{"formula": "akimotoite (magnesium metasilicate)", "sg": "R-3", "case": "Au substitutional on Si, x_Au = 12.5%", "xc": "DFT (PBEsol)", "total magnetization of the cell [μ_B]": 1, "maximum site-projected spin moment [μ_B]": 0.354}